Ag5Ga4Sr2 in Fmmm, No. 69 by r²SCAN => width of the energy range where the principal components of Re ε differ in sign 0.00 eV, average imaginary part of the interband relative permittivity (800–2500 nm) 44
BiGe4Te5 in Immm, No. 71 by r²SCAN+rVV10 => width of the energy range where the principal components of Re ε differ in sign 0.00 eV, average imaginary part of the interband relative permittivity (800–2500 nm) 71
CHfSZr in P-3m1, No. 164 by r²SCAN => width of the energy range where the principal components of Re ε differ in sign 0.00 eV, average imaginary part of the interband relative permittivity (800–2500 nm) 34
Ga2In5 in P-1, No. 2 by r²SCAN => width of the energy range where the principal components of Re ε differ in sign 0.00 eV, average imaginary part of the interband relative permittivity (800–2500 nm) 81
CaAg11Zn in C2/m by r²SCAN => width of the energy range where the principal components of Re ε differ in sign 0.00 eV, average imaginary part of the interband relative permittivity (800–2500 nm) 38
Mo2Ta3Ti in P4/mmm, No. 123 by r²SCAN => width of the energy range where the principal components of Re ε differ in sign 0.00 eV, average imaginary part of the interband relative permittivity (800–2500 nm) 46
Mg7Ag2 in P-3m1 by r²SCAN => width of the energy range where the principal components of Re ε differ in sign 0.00 eV, average imaginary part of the interband relative permittivity (800–2500 nm) 56
GaIrPdZn in P4mm, No. 99 by r²SCAN => width of the energy range where the principal components of Re ε differ in sign 0.00 eV, average imaginary part of the interband relative permittivity (800–2500 nm) 19
AlO9Sr3V2 in P-3m1, No. 164 by r²SCAN+U => width of the energy range where the principal components of Re ε differ in sign 0.00 eV, average imaginary part of the interband relative permittivity (800–2500 nm) 1.9
N3Sc2Si3Ti4 in C2/c, No. 15 by r²SCAN => width of the energy range where the principal components of Re ε differ in sign 0.00 eV, average imaginary part of the interband relative permittivity (800–2500 nm) 40
SnTe2 in P6_3mc, No. 186 by r²SCAN+rVV10 => width of the energy range where the principal components of Re ε differ in sign 0.00 eV, average imaginary part of the interband relative permittivity (800–2500 nm) 25
AgLa2Pt in P2_1/m, No. 11 by r²SCAN => width of the energy range where the principal components of Re ε differ in sign 0.00 eV, average imaginary part of the interband relative permittivity (800–2500 nm) 29